Simulation summary

PBEsol+D3(BJ) gives tetragonal Zn2Mg2SeTe3 [P-4m2] a volume of 28 Å³ per atom. HSE predicts that tetragonal BaF2 [P4/nmm] (uniaxial strain ∥ [110]: -0.5%) has a mean transverse strain of 0.167 %. r²SCAN gives tetragonal MoLaO4 [I41/a] a largest spin moment on one atom of 0.762 μB. GGA-PBEsol predicts that triclinic Li2SOH2 [P1] (P1 ordered phase, 58% dissimilar pairs) has a calculated band gap of 3.5 eV. rVV10 predicts that TiVS4 [P-3m1] (on the lattice of HfVS4) has a magnetic moment of 0.2 μB per atom. vdW-DF2 gives tetragonal NbPt2Ge2 [I4/mmm] a formation energy of 0.1 eV per atom. HSE gives rhombohedral ordered AlAs0.375Sb0.625 [R3m] (under 4 GPa pressure) a volume of 25 Å³ per atom. HSE gives orthorhombic SnNaScS4 [Imma] a volume of 23 Å³ per atom. HSE06+D3 predicts that monoclinic Sc6S2Se2Te5 [C2/m] (under 0.5 GPa pressure) has a volume of 27 Å³ per atom. PBEsol+DMFT predicts that tetragonal CuIr6Fe [P4/mmm] (uniaxial strain ∥ [110]: -1.2%) has a calculated band gap of 0.0 eV. HSE predicts that monoclinic BiPbIn3 [P21/m] has a volume of 29 Å³ per atom. MACE-MPA-0 (machine-learned potential) gives ScWNi [Imma] a bulk modulus of 150 GPa. GGA-PBEsol predicts that tetragonal Co2Pt5Zr [I4/mmm] (ferromagnetic (001) sheets with alternating magnetization) has a density of states within about 0.4 eV of the Fermi level of 0.949 states/eV per atom, a largest spin moment on one atom of 1.907 μB and an energy relative to the ferromagnetic start of 9.55 meV per Co atom. PBEsol+DMFT gives tetragonal NiPt3MnFe [P4mm] (remark: not the ground state) a largest lasting moment of a d shell in the paramagnet of 3.713 μB and a largest instantaneous moment of a d shell of 3.854 μB. HSE gives tetragonal Ni3RuY4 [I4/mmm] (under biaxial strain of +0.75% in the (001) plane) a density of states within about 0.4 eV of the Fermi level of 0.488 states/eV per atom. HSE gives rhombohedral Ni3Co6NbTi2 [R3m] (under biaxial strain of -1% in the (11-20) plane) a calculated band gap of 0.0 eV. GGA-PBEsol gives tetragonal WCaO4 [I41/a] a lattice constant a of 5.234 Å, a lattice constant c of 11.25 Å, a density of 6.204 g/cm³ and a mean distance to the nearest neighbour of 1.904 Å. When it is measured, a = 5.24, c = 11.38 Å (scheelite) and the density is 6.1 g/cm³ (scheelite, specific gravity). PET-MAD-S 1.6 (machine-learned potential) predicts that monoclinic Sn2MoZrS8 [C2/m] (uniaxial strain ∥ [100]: -1.2%) has a volume of 23 Å³ per atom. HSE06@PBE predicts that monoclinic ordered MoSe0.25Te1.75 [Pm] has a calculated smallest direct gap of 1.214 eV. PET-OMat-S (machine-learned potential) predicts that monoclinic BiIn2YTe4 [P2/m] (remark: without LO-TO splitting) has a highest zone-center phonon of 151 cm⁻¹. vdW-DF-cx predicts that tetragonal Pd2Co3 [P4/mmm] has a magnetic moment of 1.2 μB per atom. HSE gives trigonal Ti2VSi3C6 [P3m1] (uniaxial strain ∥ [11-20]: -1%) a density of states within about 0.4 eV of the Fermi level of 0.178 states/eV per atom. HSE12s+SOC predicts that orthorhombic Co2MoHf3Ge3 [Amm2] has a volume of 16 Å³ per atom. PET-OMat-S (machine-learned potential) predicts that rhombohedral Co3VGe3Si [R3] has a bulk modulus of 156 GPa. MACE-MPA-0 (machine-learned potential) gives hexagonal CuNiSr2 [P63/mmc] a volume of 31 Å³ per atom. MACE-MPA-0 (machine-learned potential) gives rhombohedral PtNiO3 [R-3] a volume of 11 Å³ per atom. rev-vdW-DF2 gives In2PbF4 [I4/mmm] a formation energy of -2.1 eV per atom. HSE06+D3(BJ) gives monoclinic C8H4As2 [P21/c] (under 3 GPa pressure) a volume of 12 Å³ per atom. TASK gives beta-MnO2 [P42/mnm] (+0.75% biaxial strain in the (001) plane) a magnetic moment of 0.0 μB per atom. r²SCAN predicts that Sn2Ge3Se2Te3 [R-3m] has a density of states within about 0.2 eV of the Fermi level of 0.040 states/eV per atom. HSE predicts that tetragonal AuCuBa4Sb2 [P4/mmm] (in the unit cell of Ba4CuAuAs2) has an electron effective mass of 0.17 electron masses. HSE gives rhombohedral Hg5SSeTe3 [R3m] (under biaxial strain of +1.6% in the (0001) plane) a calculated band gap of 0.0 eV.